DFT results

When Bi substituting for Te in BaH2TeO2F4 in Pmn21 (1 in 4) is calculated with r²SCAN+D3(BJ), the net spin moment of the cell is 1 μB and the largest spin moment on one atom is 0.157 μB.